{"compound": "LaPdHg", "space_group": "P-62m, No. 189", "method": "PBEsol + SOC", "superconducting energy gap [meV]": 0.065, "London penetration depth λ_L [nm]": 74, "coherence length ξ [nm]": 790, "electronic specific heat coefficient γ including electron-phonon enhancement [mJ/(K² mol of formula units)]": 7.3, "DOS at E_F summed over both spin channels [per eV per atom]": 0.71, "ħΩ_p [eV]": 3.2}
{"compound": "SrCaMgAs2", "space_group": "Cmc21, No. 36", "method": "r²SCAN+rVV10 and r²SCAN", "remark": "signs depend on the cell's orientation", "piezo coefficient d15 [pC/N]": 1.4, "piezo coefficient d24 [pC/N]": 7.0, "piezo coefficient d31 [pC/N]": -0.1, "piezo coefficient d32 [pC/N]": 15.7, "piezo coefficient d33 [pC/N]": -25.9}
{"compound": "EuFeTeO6", "space_group": "P-31c, No. 163", "method": "r²SCAN+U", "phonon free energy F_ph(50 K) [meV atom⁻¹]": 67, "phonon free energy F_ph(100 K) [meV atom⁻¹]": 65, "phonon free energy F_ph(200 K) [meV atom⁻¹]": 56, "phonon free energy F_ph(298 K) [meV atom⁻¹]": 40, "phonon free energy F_ph(600 K) [meV atom⁻¹]": -46, "phonon free energy F_ph(1000 K) [meV atom⁻¹]": -216}
{"compound": "GeOF2", "space_group": "Pnna, No. 52", "system": "electron transport", "method": "HSE06 + SOC", "thermopower at room temperature for a doping level of 1e+18 cm⁻³ [μV K⁻¹]": -430, "thermopower at room temperature for a doping level of 1e+19 cm⁻³ [μV K⁻¹]": -237, "thermopower at room temperature for a doping level of 1e+20 cm⁻³ [μV K⁻¹]": -83}
{"compound": "NaAgO", "space_group": "I4/mmm, No. 139", "method": "r²SCAN", "heat of formation [eV/atom]": -0.90}
{"compound": "La2TeS2", "space_group": "P-3m1", "system": "electrons", "method": "r²SCAN + SOC", "(PF/τ)_max (300 K) [×10¹⁰ W/(m K² s)]": 6.4, "(PF/τ)_max (600 K) [×10¹⁰ W/(m K² s)]": 16, "(PF/τ)_max (900 K) [×10¹⁰ W/(m K² s)]": 25}
{"compound": "Zn3Mo2O9", "space_group": "P21/m, No. 11", "method": "HSE", "optical dielectric constant": 3.25, "refractive index": 1.80, "Δn": 0.039, "below-gap reflectance": 0.082, "electronic dipole polarizability [Å³ per formula unit]": 20.9}
{"compound": "Y4CoCr3O12", "space_group": "P-1", "method": "r²SCAN+U", "average on-site IFC (Y) [N/m]": 224, "average on-site IFC (Co) [N/m]": 399, "average on-site IFC (Cr) [N/m]": 379, "average on-site IFC (O) [N/m]": 208}
{"compound": "ScSbSe3", "space_group": "R3m, No. 160", "method": "r²SCAN", "refractive index n_⊥ for polarisation normal to c": 3.715, "refractive index for light polarized along the c axis": 2.985}
{"compound": "Tl2CdSnTe4", "space_group": "I-42m, No. 121", "method": "HSE06 + SOC", "600 K intrinsic carrier concentration [cm⁻³]": 5.1e+16, "900 K intrinsic carrier concentration [cm⁻³]": 9.8e+17}
{"compound": "LaAs2P3", "space_group": "P21/m, No. 11", "system": "at 600 K", "method": "r²SCAN", "phonon thermal conductivity (κ_ph) [W/m-K]": 1.1, "lattice thermal conductivity κ_pure of isotopically pure material [W/m-K]": 1.1, "lattice thermal conductivity of a polycrystal with 100 nm grains [W/m-K]": 0.99, "lattice component of thermal diffusivity [mm²/s]": 0.63, "C_V [MJ/(m³ K)]": 1.79, "C_v-weighted anharmonic phonon linewidth as % of frequency": 4.5}
{"compound": "iridium(III) selenide (Ir2Se3)", "space_group": "R-3c, No. 167", "method": "HSE06 + SOC", "600 K intrinsic carrier concentration [cm⁻³]": 3.3e+15, "900 K intrinsic carrier concentration [cm⁻³]": 2.6e+17}
{"compound": "BiAl2Se4", "space_group": "P4/nnc, No. 126", "system": "free holes", "method": "HSE06 + SOC", "(PF/τ)_max (300 K) [×10¹⁰ W/(m K² s)]": 13, "(PF/τ)_max (600 K) [×10¹⁰ W/(m K² s)]": 18, "(PF/τ)_max (900 K) [×10¹⁰ W/(m K² s)]": 19}
{"compound": "HgRhF6", "space_group": "R-3, No. 148", "method": "r²SCAN", "heat of formation [eV/atom]": -1.68}
{"compound": "potassium lutetium sulfide (KLuS2)", "space_group": "R-3m, No. 166", "system": "electron transport", "method": "r²SCAN + SOC", "(PF/τ)_max (300 K) [×10¹⁰ W/(m K² s)]": 13, "(PF/τ)_max (600 K) [×10¹⁰ W/(m K² s)]": 35, "(PF/τ)_max (900 K) [×10¹⁰ W/(m K² s)]": 64}
{"compound": "YbOBr", "space_group": "P4/nmm", "system": "at 600 K", "method": "r²SCAN+rVV10", "phonon thermal conductivity (κ_ph) [W/m-K]": 2.8, "lattice thermal conductivity κ_pure of isotopically pure material [W/m-K]": 2.8, "lattice thermal conductivity of a polycrystal with 100 nm grains [W/m-K]": 2.5, "lattice component of thermal diffusivity [mm²/s]": 1.4, "C_V [MJ/(m³ K)]": 2.05, "C_v-weighted anharmonic phonon linewidth as % of frequency": 3.9}
{"compound": "K4P2S6·4H2O", "space_group": "P21/c", "method": "r²SCAN", "rms displacement u_rms of P along [100] at T = 298 K [Å]": 0.126, "root-mean-square displacement of phosphorus atoms along b at 298 K [Å]": 0.125, "r.m.s. amplitude of thermal vibration of P along the c-axis at T = 298 K [Å]": 0.120, "rms displacement u_rms of O along [100] at T = 298 K [Å]": 0.162, "root-mean-square displacement of oxygen atoms along b at 298 K [Å]": 0.190, "r.m.s. amplitude of thermal vibration of O along the c-axis at T = 298 K [Å]": 0.159}
{"compound": "Sr2NbN3", "space_group": "C2/c, No. 15", "method": "r²SCAN", "rms vibrational amplitude of strontium along a single axis at T = 298 K [Å]": 0.092, "rms vibrational amplitude of niobium along a single axis at T = 298 K [Å]": 0.068, "rms vibrational amplitude of nitrogen along a single axis at T = 298 K [Å]": 0.102}
{"compound": "pyrite-type magnesium ditelluride", "space_group": "Pa-3, No. 205", "method": "r²SCAN+rVV10", "ω_max [cm-1]": 255, "maximum longitudinal phonon frequency at the Gamma point [cm-1]": 255, "average phonon frequency [cm-1]": 134, "Debye temperature θ_D from the average phonon frequency [K]": 258, "largest phonon DOS gap [cm-1]": 76, "ZPE [meV atom⁻¹]": 25.0}
{"compound": "BaAgF4", "space_group": "I4/mcm, No. 140", "method": "HSE", "optical dielectric constant": 2.51, "refractive index": 1.58, "Δn": 0.066, "below-gap reflectance": 0.051, "electronic dipole polarizability [Å³ per formula unit]": 8.47}
{"compound": "CsLuCdTe3", "space_group": "Cmcm, No. 63", "system": "free holes", "method": "r²SCAN + SOC", "thermopower at 900 K for a doping level of 1e+18 cm⁻³ [μV K⁻¹]": 584, "thermopower at 900 K for a doping level of 1e+19 cm⁻³ [μV K⁻¹]": 387, "thermopower at 900 K for a doping level of 1e+20 cm⁻³ [μV K⁻¹]": 202, "thermopower at 900 K for a doping level of 1e+21 cm⁻³ [μV K⁻¹]": 64}
{"compound": "YVO2(SeO3)2", "space_group": "Aem2, No. 39", "system": "free holes", "method": "HSE06 + SOC", "thermopower at 600 K for a doping level of 1e+18 cm⁻³ [μV K⁻¹]": 652, "thermopower at 600 K for a doping level of 1e+19 cm⁻³ [μV K⁻¹]": 453, "thermopower at 600 K for a doping level of 1e+20 cm⁻³ [μV K⁻¹]": 255, "thermopower at 600 K for a doping level of 1e+21 cm⁻³ [μV K⁻¹]": 72}
{"compound": "Bi7O5F11", "space_group": "C2, No. 5", "method": "r²SCAN", "single-crystal elastic constant C46 [GPa]": 0.4}
{"compound": "boron iodide (BI3)", "space_group": "P63/m, No. 176", "method": "r²SCAN+rVV10", "specific heat capacity at constant volume c_V (T = 298 K) [J g⁻¹ K⁻¹]": 0.224}